1. Sn9Si7 (space group Cm): PET-MAD-S 1.6 (machine-learned potential) formation energy 0.16 eV/atom